Ba<sub>2</sub>MgH<sub>6</sub> (space group Fm-3m, no. 225) / rev-vdW-DF2 (remark: doubtful: it includes the strain energy of another functional's geometry) / formation energy -0.51 eV per atom
Ta<sub>8</sub>Ga<sub>2</sub>AlGeC<sub>4</sub> (space group Imm2, no. 44) / PBEsol / formation energy -0.56 eV per atom
SrScAgTe3 (space group Cmcm) / PBEsol / formation energy -1.10 eV per atom
Al5PAs4 (space group Imm2) / PBEsol / formation energy -0.46 eV per atom
Mg<sub>3</sub>PdAu<sub>5</sub>Zn<sub>3</sub> (space group Imm2, no. 44) / optB88-vdW (remark: doubtful: it includes the strain energy of another functional's geometry) / formation energy -0.43 eV per atom
Pd<sub>5</sub>Cu<sub>7</sub> (space group C2/m, no. 12) / PBEsol / formation energy -0.09 eV per atom
Hf<sub>4</sub>TiN<sub>5</sub> (space group I4/m, no. 87) / r2SCAN+D3(BJ) / formation energy -1.96 eV per atom
Ru<sub>3</sub>Rh<sub>2</sub>CoAl<sub>6</sub> (space group Immm, no. 71) / HSE06 (remark: doubtful: it includes the strain energy of another functional's geometry) / formation energy -1.01 eV per atom
TiSiC<sub>2</sub> (space group P-4m2, no. 115) / MACE-MPA-0 (machine-learned potential) / formation energy -0.12 eV per atom
Ir<sub>2</sub>Ni<sub>10</sub>CuAu<sub>3</sub> (space group Pmmm, no. 47) / PBEsol / formation energy 0.12 eV per atom
Hf2ZrCo4Si4 (space group Immm) / PBEsol / formation energy -0.91 eV per atom
In<sub>2</sub>GeTe<sub>6</sub> (space group C2/c, no. 15) / PBEsol / formation energy -0.06 eV per atom
Sn<sub>3</sub>Ge<sub>5</sub>Si<sub>4</sub> (space group Pm, no. 6) / SG4 / formation energy 0.08 eV per atom
Ba2Ca2SbBiS (space group I4mm) / PBEsol / formation energy -1.38 eV per atom
Al<sub>4</sub>B<sub>2</sub>N<sub>2</sub>As<sub>3</sub>P (space group P1, no. 1) / r2SCAN / formation energy -0.57 eV per atom
HfTa<sub>5</sub>W<sub>6</sub> (space group Immm, no. 71) / GAM (remark: doubtful: it includes the strain energy of another functional's geometry) / formation energy 0.01 eV per atom
W<sub>2</sub>Pt<sub>4</sub>Ni<sub>3</sub> (space group C2/m, no. 12) / PBEsol / formation energy -0.29 eV per atom
Sc<sub>2</sub>PtPd (space group Fm-3m, no. 225) / HSE06 (remark: doubtful: it includes the strain energy of another functional's geometry) / formation energy -1.25 eV per atom
SiGeC<sub>2</sub> (space group Cm, no. 8) / SCAN (remark: doubtful: it includes the strain energy of another functional's geometry) / formation energy 0.03 eV per atom
Cs<sub>2</sub>SrMnBr<sub>6</sub> (space group P-3m1, no. 164) / SOGGA (remark: doubtful: it includes the strain energy of another functional's geometry) / formation energy -1.68 eV per atom
TiTaCN (space group R3m, no. 160) / HSE06 (remark: doubtful: it includes the strain energy of another functional's geometry) / formation energy -1.22 eV per atom
CsK<sub>3</sub>Au<sub>4</sub> (space group Im-3m, no. 229) / AM05 / formation energy -0.12 eV per atom
Ta<sub>5</sub>Nb<sub>3</sub>Co<sub>8</sub> (space group Cm, no. 8) / r2SCAN+rVV10 (remark: doubtful: it includes the strain energy of another functional's geometry) / formation energy -0.12 eV per atom
CdZn<sub>4</sub>S<sub>5</sub> (space group Imm2, no. 44) / r2SCAN+D4 / formation energy -0.99 eV per atom
Co<sub>5</sub>Pd (space group P-3m1, no. 164) / SevenNet-0 (machine-learned potential) / formation energy 0.06 eV per atom
MnGeSe4 (space group P2/m), sheet, 1 layer / PET-OMat-S (machine-learned potential) (remark: doubtful: it includes the strain energy of another functional's geometry) / formation energy -0.34 eV per atom
RbNbAsO<sub>5</sub>Cl (space group P4/nmm, no. 129) / r2SCAN / formation energy -2.13 eV per atom
rhombohedral LaGaO<sub>3</sub> / r2SCAN / formation energy -2.97 eV per atom
MnBe<sub>3</sub>Se<sub>4</sub> (space group P-43m, no. 215) / r2SCAN (remark: not the ground state) / formation energy -0.88 eV per atom
V<sub>2</sub>FeNi<sub>3</sub>Zn<sub>6</sub> (space group I4mm, no. 107) / PBEsol (remark: doubtful) / formation energy -0.09 eV per atom
YAgAl (space group P-62m, no. 189) / PBEsol / formation energy -0.46 eV per atom
Zr<sub>2</sub>GeSiO<sub>8</sub> (space group P2/m, no. 10) / PBEsol / formation energy -2.72 eV per atom